A slab cut parallel to the (10-10) plane of GaF3 (≈7 Å thick, F → Br substitution at the outermost F sites) was studied in PBEsol, where its electron affinity equals 4.34 eV. Within LDA, Sc2Se3(0 1 0) surface (P21/m) (thickness t = 5.7 Å) is found to have an electron affinity of 4.55 eV.